Computed values

crystal & symmetry & system & theory & remark & result & experiment \\
\hline
InS & C2/m & - & PBE+D3(BJ) & - & total energy with respect to the P$\bar{6}$m2 structure -14.30 meV atom⁻¹ & - \\
MgZnO$_{2}$ & P3m1 & - & rigid-ion Morse (force field) & - & total energy with respect to the P$\bar{6}$m2 structure 26.29 meV atom⁻¹ & - \\
beta-GaSe & P63/mmc & - & rVV10 & doubtful: it includes the strain energy of another functional's geometry & total energy with respect to the P$\bar{6}$m2 structure 0.85 meV atom⁻¹ & - \\
B2 TiCu & Pm$\bar{3}$m & - & GGA-PBE & doubtful: it includes the strain energy of another functional's geometry & total energy with respect to the P$\bar{6}$m2 structure -165.6 meV atom⁻¹ & - \\
hexagonal GaTe & P63/mmc & - & PET-MAD-S 1.6 (machine-learned potential) & doubtful: it includes the strain energy of another functional's geometry & total energy with respect to the P$\bar{6}$m2 structure -0.92 meV atom⁻¹ & - \\
ZrTiN2 & P4/mmm & - & GGA-PBE & doubtful: it includes the strain energy of another functional's geometry & total energy with respect to the P$\bar{6}$m2 structure -58.66 meV atom⁻¹ & - \\
ScAlN$_{2}$ & Pna2$_{1}$ & - & GGA-PBE & doubtful: it includes the strain energy of another functional's geometry & total energy with respect to the P$\bar{6}$m2 structure -111.1 meV atom⁻¹ & - \\
β-InSe & P63/mmc & - & DFT-LDA & doubtful: it includes the strain energy of another functional's geometry & total energy with respect to the P$\bar{6}$m2 structure 1.63 meV atom⁻¹ & - \\
InGaN2 & I-42d & - & GGA-PBE & - & total energy with respect to the P$\bar{6}$m2 structure -281.6 meV atom⁻¹ & - \\
4H-SiC & P63mc & started as P63mc (form 1) & GGA-PBEsol & doubtful: it includes the strain energy of another functional's geometry & total energy with respect to the P$\bar{6}$m2 structure -562.6 meV atom⁻¹ & - \\
GaScN$_{2}$ & P3m1 & - & GGA-PBE & doubtful: it includes the strain energy of another functional's geometry & total energy with respect to the P$\bar{6}$m2 structure -60.12 meV atom⁻¹ & - \\
NaCl-type InTe & - & - & PBE+D3(BJ) & doubtful & total energy with respect to the P$\bar{6}$m2 structure -30.56 meV atom⁻¹ & - \\
YTe & P6$_{3}$/mmc & - & GGA-PBEsol & doubtful: it includes the strain energy of another functional's geometry & total energy with respect to the P$\bar{6}$m2 structure -29.27 meV atom⁻¹ & - \\
RhCo & R$\bar{3}$m & - & rSCAN & doubtful: it includes the strain energy of another functional's geometry & total energy with respect to the P$\bar{6}$m2 structure 24.00 meV atom⁻¹ & - \\
TiCo & R-3m & - & PET-OMat-S (machine-learned potential) & - & total energy with respect to the P$\bar{6}$m2 structure -25.79 meV atom⁻¹ & - \\
InAlN2 & P-4m2 & - & MACE-MPA-0 (machine-learned potential) & - & total energy with respect to the P$\bar{6}$m2 structure -323.4 meV atom⁻¹ & - \\
NiFe & R$\bar{3}$m & - & MACE-MPA-0 (machine-learned potential) & - & total energy with respect to the P$\bar{6}$m2 structure 0.63 meV atom⁻¹ & - \\
BeAl & Pm-3m & - & MACE-MPA-0 (machine-learned potential) & - & total energy with respect to the P$\bar{6}$m2 structure 11.27 meV atom⁻¹ & - \\
BN & F-43m & - & DFT-LDA & - & total energy with respect to the P$\bar{6}$m2 structure -63.47 meV atom⁻¹; arithmetic mean of the Voigt and Reuss shear moduli 405.2 GPa; Hill Young's modulus E$_{H}$ 905.3 GPa; Poisson's ratio from the Hill-averaged bulk and shear moduli 0.117; empirically estimated Vickers hardness 61.19 GPa & shear modulus 409 GPa (cubic), Young's modulus 890 GPa (cubic), Poisson's ratio 0.15 (cubic), Vickers hardness 5000 kgf/mm² (cubic, rounded value) \\
TiTa & Cmmm & - & WC & doubtful: it includes the strain energy of another functional's geometry & total energy with respect to the P$\bar{6}$m2 structure -98.34 meV atom⁻¹ & - \\
B2 TiRh & Pm-3m & - & PET-OMAD-S (machine-learned potential) & - & total energy with respect to the P$\bar{6}$m2 structure -231.3 meV atom⁻¹ & - \\
AlN & P$\bar{6}$m2 & initialized in the WC-type phase & GGA-PBE & doubtful: it includes the strain energy of another functional's geometry & total energy with respect to the P$\bar{6}$m2 structure 363.3 meV atom⁻¹ & - \\
AuCu & Pm$\bar{3}$m & - & PBE+D3(BJ) & doubtful: it includes the strain energy of another functional's geometry & total energy with respect to the P$\bar{6}$m2 structure -85.27 meV atom⁻¹ & - \\
TiNbN$_{2}$ & I4$_{1}$/amd & - & MACE-MPA-0 (machine-learned potential) & - & total energy with respect to the P$\bar{6}$m2 structure -90.14 meV atom⁻¹ & - \\
TlSe-type InGaSe2 & I4/mcm & - & DFT-LDA & doubtful: it includes the strain energy of another functional's geometry & total energy with respect to the P$\bar{6}$m2 structure 38.07 meV atom⁻¹ & - \\
CoCu & R$\bar{3}$m & - & DFT-LDA & doubtful: it includes the strain energy of another functional's geometry & total energy with respect to the P$\bar{6}$m2 structure -18.79 meV atom⁻¹ & - \\
L11 NiCu & R$\bar{3}$m & - & GGA-PBE & doubtful: it includes the strain energy of another functional's geometry & total energy with respect to the P$\bar{6}$m2 structure -25.26 meV atom⁻¹ & - \\
B2 TiAl & Pm-3m & - & SCAN & doubtful: it includes the strain energy of another functional's geometry & total energy with respect to the P$\bar{6}$m2 structure -14.10 meV atom⁻¹ & - \\
YAgO$_{2}$ & P6$_{3}$/mmc & - & GGA-PBEsol & doubtful: it includes the strain energy of another functional's geometry & total energy with respect to the P$\bar{6}$m2 structure -360.8 meV atom⁻¹ & - \\
HfS & P6$_{3}$mc & - & revPBE & - & total energy with respect to the P$\bar{6}$m2 structure 475.7 meV atom⁻¹ & - \\
CoPd & Pm-3m & - & rSCAN & doubtful: it includes the strain energy of another functional's geometry & total energy with respect to the P$\bar{6}$m2 structure 17.17 meV atom⁻¹ & - \\
NbS & F$\bar{4}$3m & - & rSCAN & doubtful: it includes the strain energy of another functional's geometry & total energy with respect to the P$\bar{6}$m2 structure 645.6 meV atom⁻¹ & - \\